| Crystal | System | Functional | Remark | Fermi-referenced Mo 3d5/2 XPS binding energy calibrated to a single measured peak [eV] | Mo 3d5/2 binding energy shift relative to the substrate peak [eV] |
|---|---|---|---|---|---|
| adsorbate-free Mo (110) facet | surface Mo atom (bonded to 10 Mo, and to 2 C of the adsorbate; 0.1 Å above the adsorbate-free surface's top heavy atom) beside the adsorbed product of the step aniline → NHPh* + H* (aniline dissociates at a bond to H), adsorbed at an areal density of 0.89/nm² | RPBE ΔSCF on r2SCAN+rVV10 geometries | its lab check passed, but had no case like this; the product may have lower forms | 227.84 | -0.06 |